Calculations on an isolated sheet of CoNiBr4 with HSE03 yield an ionization potential (IP) of 7.05 eV.
With DFT-PBEsol, we obtain for a sheet of InGaS2 (+1% biaxial strain in its plane) (remark: doubtful) an ionization potential (IP) of 6.15 eV.
With DFT-HSE06, we obtain for an isolated sheet of PbSiCS (remark: doubtful) an ionization potential (IP) of 4.81 eV.
Calculations on an isolated sheet of SnSSe with HSE03 (remark: doubtful) yield an ionization potential (IP) of 6.72 eV.
With LAK, we obtain for an isolated sheet of GeSe (remark: doubtful) an ionization potential (IP) of 6.27 eV.
With DFT-PBE, we obtain for an isolated sheet of InGa5Te5Se (both in-plane lattice constants changed by +2.25%) (remark: doubtful) an ionization potential (IP) of 5.37 eV.
With DFT-PBEsol, we obtain for an isolated sheet of HfSn3S8 (both in-plane lattice constants changed by +1%) an ionization potential (IP) of 6.82 eV.
Calculations on an isolated sheet of Ti2S3Se with DFT-PBEsol yield an ionization potential (IP) of 6.22 eV.
With DFT-PBEsol, we obtain for an isolated sheet of GaTe (using the GaSe cell parameters) an ionization potential (IP) of 4.23 eV.
With rev-vdW-DF2, we obtain for a sheet of GeSc2SeTe3 (remark: doubtful) an ionization potential (IP) of 4.89 eV.
With HSE06@PBE, we obtain for a sheet of BiSbTe3 an ionization potential (IP) of 5.27 eV.
Calculations on an isolated sheet of HfSSe (both in-plane lattice constants changed by +0.5%) with DFT-r2SCAN (remark: doubtful) yield an ionization potential (IP) of 6.19 eV.
Calculations on an isolated sheet of HfTeSe with rSCAN yield an ionization potential (IP) of 5.07 eV.
Calculations on an isolated sheet of Ge4S3Se (using the Sn4S3Se cell parameters) with rev-vdW-DF2 yield an ionization potential (IP) of 5.42 eV.
Calculations on an isolated sheet of GeSb2Te4 with DFT-PBE (remark: doubtful) yield an ionization potential (IP) of 4.28 eV.
Calculations on a sheet of GeSb2STe3 with DFT-HSE06 (remark: doubtful) yield an ionization potential (IP) of 4.55 eV.
Calculations on a sheet of HfSnS4 with RPBE yield an ionization potential (IP) of 6.82 eV.
With DFT-PBEsol, we obtain for an isolated sheet of ScSbSe2Te (both in-plane lattice constants changed by +1%) (remark: doubtful) an ionization potential (IP) of 4.79 eV.
With PBE+D3(BJ), we obtain for an isolated sheet of Cd2ZnCl6 an ionization potential (IP) of 7.83 eV.
With DFT (LDA), we obtain for an isolated sheet of ZrSSe an ionization potential (IP) of 5.97 eV.
Calculations on an isolated sheet of CrOCl with DFT-PBE yield an ionization potential (IP) of 5.80 eV.
With rev-vdW-DF2, we obtain for an isolated sheet of SnGeSe2 (+2% uniaxial strain along the shortest lattice vector) (remark: doubtful) an ionization potential (IP) of 5.02 eV.
With DFT-HSE06, we obtain for an isolated sheet of WMoSe4 an ionization potential (IP) of 5.43 eV.
Calculations on an isolated sheet of Mg2SiSe6S with vdW-DF yield an ionization potential (IP) of 6.09 eV.
Calculations on an isolated sheet of Sb4S3SeTe2 (+1% uniaxial strain along the shortest lattice vector) with PW91 (remark: doubtful) yield an ionization potential (IP) of 5.25 eV.
With DFT-r2SCAN, we obtain for an isolated sheet of ZrSn3S8 an ionization potential (IP) of 6.97 eV.
With LAK, we obtain for a sheet of BiSbSe3 (remark: doubtful) an ionization potential (IP) of 5.87 eV.
Calculations on an isolated sheet of MoSe2 with DFT-PBE yield an ionization potential (IP) of 5.33 eV.
Calculations on an isolated sheet of SnPtS2Se2 (both in-plane lattice constants changed by +1.6%) with DFT-PBE yield an ionization potential (IP) of 5.64 eV.
Calculations on a sheet of HfSnSe2S2 (-1.6% uniaxial strain in its plane, at right angles to a shortest lattice vector) with DFT-HSE06 (remark: doubtful) yield an ionization potential (IP) of 6.49 eV.
Calculations on an isolated sheet of CdI2 with revPBE+D3(BJ) yield an ionization potential (IP) of 6.19 eV.
With DFT (LDA), we obtain for a sheet of GeBiSbTe4 (remark: doubtful) an ionization potential (IP) of 4.69 eV.